Simulation summary

crystal; space group; case; theory; remark; result
the reaction cyclo[CCHCH(O)CHCH]* → cyclo[CCHCHCHCH]* + O* on Pt(111); -; -; harmonic transition-state theory on optB88-vdW//rev-vdW-DF2; the same calculation in rev-vdW-DF2 missed its lab check on barriers; "log10 of the forward rate constant in s⁻¹ (200 °C) 4.5; log10 of the forward rate constant in s⁻¹ (300 °C) 6.1; log10 of the forward rate constant in s⁻¹ (400 °C) 7.3; log10 of the backward rate constant in s⁻¹ (300 °C, per site at unit coverages) 4.9"
ruthenium monosilicide; Pm-3m; antimony replacing silicon, element-rich limits at μ_i = μ_i(pure element) or where a vacancy formation energy reaches zero, other compounds neglected; optB86b-vdW on r2SCAN geometries; not checked against measurements; "solution energy (Ru-rich, Sb from bulk Sb) 2.18 eV; solution energy (Si-rich, Sb from bulk Sb) 2.78 eV"
uncovered (0001) face of ruthenium; -; band of the antisymmetric C-H stretch of CH3 bonded to N (2 modes per cell) at the reacting site after the step NMe2* → MeN=CH2* + H* (earlier: NMe2 is adsorbed alone), 1.0 nm² supercell; rev-vdW-DF2; "not checked against measurements; the product may have lower forms"; infrared intensity (per cell, field normal to the surface) 19 km/mol
gaseous SiFI3; -; name: fluorotriiodosilane; binary-encounter-Bethe (BEB) theory on G0W0 levels//ωB97X-D3(BJ); this method missed its lab check; peak total electron-impact ionization cross section 19.5 Å²
the aqueous equilibrium [Ge(OH)6]²⁻ + C6H5NO2 ⇌ [Ge(C6H4NO2)(OH)5]²⁻ + H2O; -; ligand, in any protonation state: picolinate; ωB97M-V/SMD//B3LYP-D4 with no outer waters; not checked against measurements, and ωB97M-V/SMD's mean absolute error on binding constants is 9.3 log units; "log10 of the equilibrium constant at 25 °C 6.4; standard Gibbs energy of reaction at 25 °C -36.4 kJ/mol"
the transition state in the aqueous oxidation of the Ge-Ge bond of GeH3-GeH3 (a cluster model of germanium) by H2O2 with HF; -; "3 further explicit waters, etchant at 1 mol/L, its parts already together, one-step oxidation; at this point: 2 Ge-O bonds form, Ge-Ge breaks, O-O breaks and H transfer"; ωB97M-V/SMD//B3LYP-D4; probably too high, as this functional overestimates saddles with a long O-O bond; "Ge-Ge Wiberg bond order (bond to the leaving group) 0.68; intrinsic atomic orbital charge on the central Ge 0.38 e; intrinsic atomic orbital charge on the leaving Ge 0.39 e; Ge-O Wiberg bond order (forming bond) 0.24"
α-cristobalite SiO2(101) with single silanols (one OH per surface Si) at 4.9 per nm²; -; "reaction O-ZnMe* + O3 → O-Zn(OOOMe)* (oxidant's insertion; following O-H* + ZnMe2 → O-ZnMe* + CH4; the grafted Zn is bonded to one O of the surface), surface cell area 1.63 nm²"; ωB97M-V//r2SCAN+rVV10; "not checked against measurements; its electronic state is in doubt; the surface has already gained unpaired spins"; adsorption energy before reaction (negative if bound) -0.69 eV
wurtzite aluminum nitride; -; pair made of carbon replacing nitrogen and a hydrogen interstitial, defect charge +1, Cs point symmetry; RPBE at r2SCAN's lattice; -; bond length C-H (at the defect) 1.109 Å